DFT results

Q: What does rev-vdW-DF2//r2SCAN+rVV10 give for ZrCl4 on (2×1) Si0.5Ge0.5(100) with the dimer dangling bonds saturated by hydrogen, one H per dimer atom (coverage 0.82 per nm², intact) (remark: not checked against measurements; one random arrangement of the alloy)?
A: The adsorption energy, defined as E(adsorbate/surface) − E(surface) − E(free adsorbate) is -0.46 eV.

Q: What does rev-vdW-DF2//r2SCAN+rVV10 give for CoCp(CO)2 adsorbed on Si(111), with one H on each top Si atom (coverage 0.87 per nm², intact) (remark: not checked against measurements)?
A: The adsorption energy, defined as E(adsorbate/surface) − E(surface) − E(free adsorbate) is -0.37 eV.

Task: estimate the r2SCAN+rVV10 result for tricarbonyl(1,3-cyclohexadiene)ruthenium adsorbed on hydroxylated α-Al2O3(0001), with 15.3 bridging OH per nm² (coverage 0.73 per nm², intact) (remark: not checked against measurements).
Answer: adsorption energy, defined as E(adsorbate/surface) − E(surface) − E(free adsorbate) -0.78 eV

Task: estimate the HSE06-D3//r2SCAN+rVV10 result for pyridine adsorbed on bare bixbyite In2O3(111) (coverage 0.56 per nm², intact).
Answer: adsorption energy, defined as E(adsorbate/surface) − E(surface) − E(free adsorbate) -1.39 eV

Q: What does HSE06-D3//r2SCAN+rVV10 give for N2 on the hydroxylated (001) facet of anatase-phase TiO2 carrying 4.7 terminal OH groups per nm² (coverage 0.78 per nm², intact) (remark: not checked against measurements; the real surface's reconstruction is left out)?
A: The adsorption energy, defined as E(adsorbate/surface) − E(surface) − E(free adsorbate) is -0.21 eV.

Task: estimate the RPBE//rev-vdW-DF2 result for MoOCl4_ad on the Si termination of tetragonal MoSi2(112) already bearing O adatoms at an areal density of 12.1 nm⁻² (1.24 nm² cell) (remark: the same calculation in rev-vdW-DF2 missed its lab check on clean surfaces; the surface itself rearranges; an adsorbed state may be short-lived; it may split as it lands; the layer has a lower arrangement that the search missed; may include a further rebuilding of the surface).
Answer: energy of adsorption (negative = exothermic) -0.71 eV

Q: What does r2SCAN+rVV10//rev-vdW-DF2 give for NH3 adsorbed on N/Ti-terminated TiN(100) (remark: the same calculation in rev-vdW-DF2 missed its lab check)?
A: The energy of adsorption (negative = exothermic) is -0.93 eV.

Task: estimate the RPBE//rev-vdW-DF2 result for Al(CH3)2Br* on Al-terminated Al3Ti(110) (remark: the same calculation in rev-vdW-DF2 missed its lab check; an adsorbate has partly split; some starts fell apart, so it may be short-lived).
Answer: energy of adsorption (negative = exothermic) -0.28 eV and formation energy ΔEf with respect to solid aluminum and gaseous HBr, CH4 and H2 -0.04 eV